According to r2SCAN, tetragonal RhYPO (100) (P4/nmm) (3.9 Å thick) has a nearest-neighbor distance averaged over all atoms of 2.179 Å, a film thickness measured between the outermost atomic centers of 2.543 Å and a minimum interatomic distance of 2.142 Å.
According to r2SCAN, tetragonal AgPd₅Sc₄ (110) (P4/mmm) (4.7 Å thick) has a nearest-neighbor distance averaged over all atoms of 2.645 Å, a film thickness measured between the outermost atomic centers of 2.860 Å and a minimum interatomic distance of 2.589 Å.
At the r2SCAN level, orthorhombic barium germanate (100) (4.6 Å thick) shows a nearest-neighbor distance averaged over all atoms of 1.903 Å, a film thickness measured between the outermost atomic centers of 2.280 Å and a minimum interatomic distance of 1.708 Å.
At the r2SCAN level, cubic ReSeTe (001) (F-43m) (5.1 Å thick) shows a nearest-neighbor distance averaged over all atoms of 2.540 Å, a film thickness measured between the outermost atomic centers of 3.260 Å and a minimum interatomic distance of 2.428 Å.
According to r2SCAN, the (010) surface of Y3Zn2Si4 (C2/m) (8.1 Å film) has a nearest-neighbor distance averaged over all atoms of 2.576 Å, a film thickness measured between the outermost atomic centers of 6.588 Å and a minimum interatomic distance of 2.339 Å.
According to r2SCAN, the (10-10) surface of Ti4Ru (R-3m) (7.7 Å film) has a nearest-neighbor distance averaged over all atoms of 2.529 Å, a film thickness measured between the outermost atomic centers of 6.639 Å and a minimum interatomic distance of 2.335 Å.
At the r2SCAN level, orthorhombic Pd₂Y₇S₂ (010) (Imm2) (7.4 Å thick) shows a nearest-neighbor distance averaged over all atoms of 2.754 Å, a film thickness measured between the outermost atomic centers of 6.244 Å and a minimum interatomic distance of 2.689 Å.
According to r2SCAN, monoclinic Sn₄Ni₂Co (001) (C2/m) (10.0 Å thick) has a nearest-neighbor distance averaged over all atoms of 2.527 Å, a film thickness measured between the outermost atomic centers of 7.959 Å and a minimum interatomic distance of 2.486 Å.
According to r2SCAN, the (100) surface of MgCu2SiSe4 (I-42m) (5.7 Å film) has a nearest-neighbor distance averaged over all atoms of 2.328 Å, a film thickness measured between the outermost atomic centers of 5.312 Å and a minimum interatomic distance of 2.288 Å.
According to r2SCAN, monoclinic NiPS (110) (P2₁/c) (7.7 Å thick) has a nearest-neighbor distance averaged over all atoms of 2.144 Å, a film thickness measured between the outermost atomic centers of 7.407 Å and a minimum interatomic distance of 2.089 Å.
At the HSE06 level, the (100) surface of K2S3 (Cmc21) (3.6 Å film) shows a nearest-neighbor distance averaged over all atoms of 2.449 Å, a film thickness measured between the outermost atomic centers of 3.295 Å and a minimum interatomic distance of 2.058 Å.
According to HSE06, rhombohedral TlKO₂ (11-20) (R-3m) (3.4 Å thick) has a nearest-neighbor distance averaged over all atoms of 2.186 Å, a film thickness measured between the outermost atomic centers of 2.193 Å and a minimum interatomic distance of 2.036 Å.